Simulation summary

[LAK on r2SCAN geometries] amorphous ternary oxide containing indium and zinc in a mole ratio of 1 to 5, H on metal at interstitial H (charge -1) (remark: such values missed their lab check, which had only other elements; a learned potential made the glass; some sites aren't minima in HSE06; some sites include a lasting rearrangement of the glass; most sites probably have a lower form): avg. absolute ²H QCC (C_Q, 24 sites) = 0.059 MHz, min. absolute ²H QCC (C_Q, 24 sites) = 0.046 MHz, ²H C_Q magnitude (max. of 24 sites) = 0.079 MHz, standard deviation (1σ) of the magnitude of the ²H quadrupolar coupling constant C_Q over 24 sites = 0.010 MHz, mean magnitude of the nuclear quadrupole coupling constant C_Q of ²H over the 4 sites bonded to 1 In and 1 Zn = 0.060 MHz, mean absolute value of C_Q(H-2) over the 12 sites bonded to 2 Zn = 0.060 MHz
[r2SCAN] orthorhombic ZrSi₂ in Cmcm, No. 63, Co diffusing by the vacancy mechanism, on Si's site, paired with a Si vacancy, axes c < a < b (remark: not checked against measurements; activation energies built on it missed their lab check): migration barrier E_m (∥ [001]) = 2.01 eV, upper-bound migration barrier for diffusion in the (010) plane = 2.29 eV, E_m (3D), upper bound = 2.47 eV, highest transition-state energy among the impurity hops, referenced to the ground-state impurity–vacancy complex = 2.01 eV
[harmonic transition-state theory on rev-vdW-DF2] CHC(O)O* + O* → CC(O)O* + OH* on Rh(100) (remark: this method missed its lab check on barriers): log10 of the forward rate constant in s⁻¹ at 200 °C, per site at unit coverages = 4.9, log10 of the forward rate constant in s⁻¹ at 300 °C, per site at unit coverages = 6.2, log10 of the forward rate constant in s⁻¹ at 400 °C, per site at unit coverages = 7.1, log10 of the reverse rate constant in s⁻¹ at 300 °C, per site at unit coverages = 6.1
[optB86b-vdW on r2SCAN geometries] cubic Ag in Fm3̄m, No. 225, solute Li atoms (remark: the same calculation in r2SCAN missed its lab check on differences between solutes): activation energy for vacancy-mediated diffusion at equilibrium, referenced to the most stable site = 1.56 eV
[HSE06 on r2SCAN geometries] amorphous In-Ga-Zn oxide (In:Ga:Zn = 4:1:1), O atom (bonded to 2 In, 1 Ga and 1 Zn; 3.11 Å from the defect) at an O vacancy (charge +2; the missing O was bonded to 2 In and 1 Ga; nearest metals In at 2.0 Å, Ga at 2.1 Å, In at 2.7 Å, Zn at 3.1 Å and Ga at 3.1 Å) (remark: such values missed their lab check; a learned potential made the glass): ¹⁷O quadrupolar coupling constant C_Q = 1.84 MHz
[r2SCAN-D4/SMD//B3LYP-D4] aqueous-phase hydrolytic cleavage of the Si–F bond of Si(OH)₃-F with H₃O⁺ as the acid, 4 additional explicit water molecules, 1 M etchant, associative mechanism (remark: this method missed its lab check; probably too high, as the hydronium must stay beside the bond): free energy of the pre-reaction complex with respect to the isolated reactants at 25 °C = 13.6 kJ/mol, ΔG of TS1 for Si-O bond formation at 25 °C with respect to the separate reactants = 44.5 kJ/mol, ΔG_IM relative to the sum of the isolated reactants (adduct intermediate, T = 25 °C) = 38.4 kJ/mol, G_rel of the second TS (Si–F bond rupture with 3 H transfers, 25 °C, isolated reactants = 0) = 79.3 kJ/mol, Gibbs free energy change from the separated reactants to the product complex at 25 °C = 40.1 kJ/mol
[PBE0-D3(BJ)//ωB97X-D3(BJ)] bimolecular gas-phase insertion step SiCl₂ + VCl₄ → V(SiCl₃)Cl₃ (remark: the same calculation in ωB97M-V missed its lab check on transition metals' reaction enthalpies): molar reaction enthalpy Δ_rH at T = 298 K = -138.7 kJ/mol
[r2SCAN] monoclinic HfO₂ in P2₁/c, No. 14, Fᵢ–Nb_Hf center, minimum-energy configuration at every charge state (remark: not checked against measurements): V_rel (q = +1, E_F = VBM) = -3.7 Å^3, V_rel (q = +1, E_F = CBM) = -2.8 Å^3
[harmonic transition-state theory on optB88-vdW//rev-vdW-DF2] (CH₃)₂NNH₂* → CH₃N(CH₂)NH₂* + H* on Ir(111) precovered with 2.9 CH₂CHCH₂/nm², slab area 1.03 × 10⁻¹⁴ cm² per cell (remark: the same calculation in rev-vdW-DF2 missed its lab check on clean surfaces' barriers; the layer rearranges into a higher form than its reference, and a lower one may exist; any barrier to entering the layer is left out; may be too fast, as any rise to the separated fragments isn't counted): log10(reaction probability per collision from the gas) at 300 °C, site blocking by the layer ignored = -1.2
[PBEsol ΔSCF on r2SCAN+rVV10 geometries] clean (1̄11)-oriented monoclinic ZrO₂ surface, O atom (bonded to 2 H, and to Zr of the surface; donating an H bond to O) of intact adsorbed H2O, adsorption density 0.75 nm⁻² (remark: not checked against measurements; at best metastable, as a reacted form is lower): O 1s chemical shift referenced to the oxygen atom bonded to 2 H in the free H₂O molecule = -1.74 eV
[CCSD(T)//ωB97X-D3(BJ)] gas-phase dissociative ionization e⁻ + ZrCl3(OEt) → ZrCl3⁺ + OEt + 2 e⁻ (remark: not checked against measurements; a structure keeps a stray imaginary mode): 0 K thermochemical threshold energy = 13.03 eV
[r2SCAN on r2SCAN+rVV10 geometries] bare, unpassivated (101̄0) AlN, N atom (in H3N2; bonded to 2 H and N, and to Al of the surface; donating an H bond to N) of the adsorbed product of the step N2H4 → NHNH2* + H* (N2H4 dissociates at a bond to H), adsorption density 1.08 nm⁻² (remark: the product may have lower forms): N Bader charge (ground state) = -1.03 e, N Bader charge (core-hole state, incl. hole charge) = -1.09 e, core-hole-induced increase in the adsorbate's Bader electron count (overestimates CT) = 0.22
[ωB97X-D3(BJ)] gaseous Mg(EtCp)(OH)⁺, doublet, cation of: (ethylcyclopentadienyl)(hydroxo)magnesium: zero-point energy correction = 4.133 eV
[r2SCAN+rVV10 on r2SCAN geometries] extra Mg atom in borophosphosilicate glass with 3 B and 2 P per 14 Si, electron chemical potential at midgap (remark: not checked against measurements; the glass is a bond-switching model; no lower charge was tried): equilibrium charge state = 0.00 e
[B3LYP-D4/C-PCM] oxidative attack of H₂O₂ on the Si–Si bond of SiH₂(SiH₃)–SiH₃ (a cluster representing silicon) in water, explicit solvation by 2 extra waters, 1 molar etchant, oxidation in more than one elementary step (remark: this method missed its lab check): Gibbs free energy rise ΔG (25 °C, between the two barrier-defining points of ωB97M-V) = 122.8 kJ/mol
[r2SCAN ΔSCF on r2SCAN+rVV10 geometries] clean Cu(100), Si atom (in Cl5Si2; bonded to 2 Cl and Si, and to 2 Cu of the surface) of reacted Si2Cl6 (split into Cl5Si2 (on Cu) and Cl (on Cu)), adsorption density 0.99 nm⁻² (remark: not checked against measurements; other products may be lower): work-function-corrected Si 2p3/2 BE shift (adsorbate-free surface Φ added) relative to Si bonded to 3 Cl and Si in gas-phase Si₂Cl₆ = -3.62 eV, initial-state contribution to the Si 2p3/2 core-level shift relative to Si bonded to 3 Cl and Si in gas-phase Si₂Cl₆ (work function of the adsorbate-free surface added) = -0.95 eV, final-state contribution ΔE_final to the Si 2p3/2 BE shift from Si bonded to 3 Cl and Si in gaseous Si₂Cl₆ (vacuum-referenced by adding the adsorbate-free surface's work function) = -2.67 eV
[HISS] C on O's site with added F near the interface of amorphous HfO2 on amorphous In2O3, 2.3 Å into the amorphous In2O3 from interface 1 (remark: one site in one model; includes a wider rearrangement of the stack; a lower state of another sort isn't counted; an unsure charge correction; not checked against measurements): energy released on binding a free F atom, with the Fermi level at the valence-band maximum of amorphous In₂O₃ = 1.28 eV, binding energy of F relative to a free F atom (positive if bound), Fermi level at midgap of amorphous In₂O₃ = 2.76 eV, binding energy of F relative to a free F atom (positive if bound), Fermi level at the CBM of amorphous In₂O₃ = 4.24 eV
[HSE06] zinc-blende SiGe in F-43m, Tc on Si's site, an ordered alloy, in its lowest form at each charge (remark: not checked against measurements): ε(+1/0) − E_VBM at ΔV/V = -1.5% (hydrostatic) = 0.023 eV, ε(+1/0) − E_VBM at ΔV/V = +1.5% (hydrostatic) = 0.055 eV, ε(+1/0) − E_VBM for the lowest-energy orientation under [110] uniaxial stress at +1% strain = 0.002 eV
[LC-ωPBE-D3(BJ)/SMD//B3LYP-D4] the aqueous cleavage of the Sn-N bond of SnF3-NHSn(OH)3 (a cluster model of the oxidised surface of a nitride of Sn) by water, 3 further explicit waters, in pure water, hydrolysis (remark: this method missed its lab check; includes the metal's uptake of water; the metal may hold too few waters; forms with a further bridge, which can be much lower, were left out): free energy of the pre-reaction complex with respect to the isolated reactants at 25 °C = -181.0 kJ/mol, ΔG(separated reactants → TS) at 25 °C for Sn–N rupture = -89.5 kJ/mol, Gibbs free energy change from the separated reactants to the product complex at 25 °C = -181.0 kJ/mol
[HISS] Si, Clᵢ–C_Si center, μ_tot(q = +1) = 0 μB, μ_tot(q = 0) = 1 μB (remark: from an extrapolated curve; such values missed their lab check): structural relaxation energy of the q = 0 state from the atomic positions of the q = +1 state = 0.16 eV, Huang–Rhys factor in charge state 0, starting from the geometry of charge state +1 = 7.0
[rev-vdW-DF2] SiHN(C(CH₃)(NCH(CH₃)₂))(CH(CH₃)₂)* → iPr-amd* + SiH* on the Co/Si-terminated CoSi₂(110) surface, iPr-amd: N,N'-diisopropylacetamidinate (remark: this method missed its lab check; the barrier may be too low, as DFT didn't follow the whole path): activation barrier relative to the adsorbed reactant = 0.55 eV
[rev-vdW-DF2 on r2SCAN+rVV10 geometries] Si-rich a-SiN:H with 13 at.% H (Si₅₂N₅₆H₁₆ model), one N2 molecule, guest in the most stable position of one cell, its centre 2.36 Å from the nearest atom of the empty glass, nearest guest–host pair N–H at 2.46 Å (remark: not checked against measurements; the glass is a bond-switching model; for the intact gas, which may also react with the glass): E(host + dissolved gas) − E(host) − E(free gas) = -0.14 eV
[ωB97M-V//r2SCAN+rVV10] AlEt3 adsorbed on a free monolayer of WS2, coverage 0.72 per nm², intact (remark: not checked against measurements; counts from the monomer, though the vapour can be largely dimers): E_ads (negative for stable adsorption) = -0.90 eV
[binary-encounter-Bethe (BEB) theory on G0W0 levels//ωB97X-D3(BJ)] gaseous Al(NEt2)3, name: tris(diethylamido)aluminium (remark: not checked against measurements): 8 eV total electron ionisation (EI) cross-section = 0.0213 Å², 10 eV total electron ionisation (EI) cross-section = 1.08 Å², 12 eV total electron ionisation (EI) cross-section = 2.39 Å², 15 eV total electron ionisation (EI) cross-section = 7.14 Å², 20 eV total electron ionisation (EI) cross-section = 17.7 Å², 30 eV total electron ionisation (EI) cross-section = 32.8 Å²